DFT results

r²SCAN predicts that N_O in amorphous In-Ga-Zn-O (In:Ga:Zn = 2:3:1) (at an O site originally bonded to Ga at 1.95 Å, Ga at 2.12 Å, In at 2.13 Å, In at 2.30 Å) (remark: a learned potential made the glass; not checked against measurements, and a related check on crystals missed; a single hole may be bound too weakly; one site in one model) has an effective electron–electron correlation energy U of -0.31 eV. r2SCAN+rVV10//rev-vdW-DF2 gives the reaction SiI2N(C(CH3)(NCH3))(CH3)* → SiIN(C(CH3)(NCH3))(CH3)* + I* on Sc/Si-terminated ScSi(010) (axes c < a < b) (remark: not checked against measurements; the program warned about an electronic state) a reaction energy with each species adsorbed separately of -2.07 eV. LAK on r2SCAN geometries gives a Ga atom (bonded to 4 O; 3.57 Å from the defect) at interstitial H (charge -1; as a hydroxyl; nearest metals In at 2.6 Å, Zn at 2.6 Å, Ga at 2.7 Å, Ga at 2.8 Å and In at 3.0 Å) in amorphous InGaZnO₄ (a-InGaZnO₄) (remark: such values missed their lab check; a learned potential made the glass; metals trap two of the electrons, and in HSE06 such forms are almost never as stable as charge +1; includes a lasting rearrangement of the glass) a ⁷¹Ga QCC (C_Q) of -13.4 MHz. HSE06 ΔSCF on r2SCAN+rVV10 geometries gives a surface O atom (bonded to In, and to Mo of the adsorbate; 0.8 Å above the adsorbate-free surface's top heavy atom) beside the adsorbed product of the step O-H* + MoO2Cl2 → O-MoO2Cl* + HCl on hydroxylated bixbyite In2O3(111), with 3.4 bridging OH per nm² (coverage 0.56 per nm²) (remark: its lab check passed, but had no case like this; the product may have lower forms; less sure, as electrons probably drifted into a level that the hole pulls down) an O 1s binding energy (referenced to the vacuum level of the adsorbate-free surface, calibrated to one measured line) of 536.03 eV and an O 1s relative binding energy (substrate line set to zero) of 2.21 eV. DLPNO-CCSD(T)/CBS//B3LYP-D4 plus ωB97M-V/SMD solvation predicts that the CH₃C(O)OOH + SiH₂(OH)(GeH₃) reaction yielding CH₃COOH + SiH₂(OH)(OGeH₃) in water (undissociated molecules at 1 mol/L in pure water, no explicit solvent) (remark: checked against only a few measurements) has a reaction free energy at 25 °C of -468.9 kJ/mol. r²SCAN gives O at an interstitial site in amorphous In-Zn oxide (In:Zn = 1:1 at. ratio) (at a site where it rests at charge 0 as a peroxide ion, with O bonded to Zn at 1.99 Å, Zn at 2.16 Å, In at 2.21 Å, and O bonded to Zn at 2.12 Å, Zn at 2.19 Å, In at 2.30 Å) (remark: a learned potential made the glass; not checked against measurements, and a related check on crystals missed; the RPA puts such levels lower in energy; one site in one model) an E_CBM - E(0/2-) of 0.37 eV. r2SCAN on HSE06 geometries predicts that the (Va_Si–F_O) defect complex in quartz (SiO₂) (No. 154) (charge 0, spin 1/2, about C1 symmetry, nucleus: Si with 4 O at 1.61 to 1.62 Å, 3.29 Å from the atom with the most spin) (remark: the isotropic part lacks core polarization) has a Si-29 contact hyperfine constant of 1.07 MHz and an axial component b of the ²⁹Si hyperfine tensor (A∥ = a + 2b) of -0.65 MHz. r2SCAN+rVV10 gives the anatase polymorph of TiO₂ with 2 Mg and 4 Ta incorporated substitutionally at Ti sites for every 12 formula units (lowest arrangement found, stress-free) (remark: this method missed its lab check; these methods wrongly put other TiO2 phases below rutile) a total-energy difference (this phase minus rutile) of 19.4 meV per formula unit. transition-state theory on optB88-vdW//r2SCAN+rVV10 (no better than guessing on published processes) predicts that the initial uptake of SiHCl3 with no inhibitor on Si(110), with one H on each top Si atom versus amorphous SiO2 with 4.1 OH per nm² (precursor at 10 Pa) (remark: r2SCAN+rVV10 missed its lab check on sticking probabilities; first steps on ideal surfaces, not a film's selectivity; one patch of a glass that a learned potential made; the limits are for a further step that takes 1 s or no time; the slab has a lower form; this approach missed its lab check on selectivity) has a lower limit of log10 of the uptake rate on H-terminated Si(110) over that on SiO2 (400 °C) of -13.3, a lower limit of log10 of the uptake rate on H-terminated Si(110) over that on SiO2 (500 °C) of -11.3, a lower limit of log10 of the uptake rate on H-terminated Si(110) over that on SiO2 (600 °C) of -9.8, a upper limit of log10 of the uptake rate on H-terminated Si(110) over that on SiO2 (400 °C) of -8.7, a upper limit of log10 of the uptake rate on H-terminated Si(110) over that on SiO2 (500 °C) of -7.3 and a upper limit of log10 of the uptake rate on H-terminated Si(110) over that on SiO2 (600 °C) of -6.3. r2SCAN on HSE06 geometries predicts that the (Nᵢ–N_C) defect complex in 4H-SiC (4H polytype, charge +1, spin 1/2, on the quasi-cubic site of C, about Cs symmetry, nucleus: Si with 1 N at 1.72 Å and 3 C at 1.84 to 1.90 Å, 2.51 Å from the atom with the most spin) has a site spin magnetisation (Voronoi-cell integration) of 0.021 electrons. r²SCAN predicts that Mo substituting for Si at the coincidence interface of tetragonal MoSi2(110) with N-terminated WC-type TaN(0001) (substituting for Si on the interface plane, one antisite atom per 0.71 nm², matched at 4:9 surface cells, rotated by 0.1°, TaN strained by 2.8% and 2.5%) (remark: not checked against measurements; an idealized interface, with no sites tried inside the TaN; the antisite atom relaxes over 1 Å off that site) has an energy change on moving the solute from a substitutional site in bulk MoSi₂ to the segregation site of -3.18 eV. transition-state theory on r2SCAN+rVV10 predicts that the reaction N-H* + SiCl4 → N-SiCl3* + HCl on NH₂/OH/NH-terminated amorphous Si₂N₂O (1.7, 3.4 and 3.4 groups/nm², respectively) (1.18 nm² cell, gas at 10 Pa) (remark: this method missed its lab check on sticking probabilities; its edge-sharing tetrahedra may be unusually reactive; one patch of a glass that a learned potential made; the adsorbed by-product has given its proton to another atom; the slab has a lower form) has a log10 of the net rate per site in s⁻¹ at 150 °C, ignoring competing reactions of -2.0, a log10 of the net rate per site in s⁻¹ at 250 °C, ignoring competing reactions of -1.8, a log10 of the net rate per site in s⁻¹ at 350 °C, ignoring competing reactions of -1.6 and a log10 of the net rate per site in s⁻¹ at 450 °C, ignoring competing reactions of -1.5. transition-state theory on PBE0-D3(BJ) predicts that the gas-phase reaction SiH3Et → SiH4 + C2H4 (remark: not checked against measurements) has a log10(k∞/s⁻¹) at 200 °C of -23.1, a log10(k∞/s⁻¹) at 300 °C of -16.8 and a log10(k∞/s⁻¹) at 400 °C of -12.4. ωB97X-D3(BJ) gives gaseous BCl2I (name: dichloroiodoborane) a ZPVE of 0.188 eV. r²SCAN predicts that interstitially incorporated Ru in amorphous MgSiO₃ (charge +4, mean over cells' lowest sites) (remark: this method missed its lab check; a learned potential made the glass) has a shortest interatomic distance from Ru of 1.88 angstrom. r2SCAN+rVV10 predicts that a single Cu adatom on a MoTe₂ monolayer (remark: this method missed its lab check on metal adatoms) has an atomic adsorption energy with respect to the isolated atom (negative means binding) of -1.753 eV.